DFT results

At the a collision-limit estimate on r2SCAN-D4//PBE0-D3(BJ) level, the gas-phase reaction [Zn(SiH3)2]2 → 2 Zn(SiH3)2 (remark: not checked against measurements) shows an upper limit of log10 k∞ (k∞ in s⁻¹) at 200 °C of 11.7, an upper limit of log10 k∞ (k∞ in s⁻¹) at 300 °C of 12.5 and an upper limit of log10 k∞ (k∞ in s⁻¹) at 400 °C of 13.1.
At the a collision-limit estimate on ωB97M-V//PBE0-D3(BJ) level, the gas-phase reaction Zr(vinyl)(NMe2)3 → Zr(NMe2)3 + vinyl (remark: not checked against measurements) shows an upper limit of log10 k∞ (k∞ in s⁻¹) at 200 °C of -20.1, an upper limit of log10 k∞ (k∞ in s⁻¹) at 300 °C of -13.3 and an upper limit of log10 k∞ (k∞ in s⁻¹) at 400 °C of -8.6.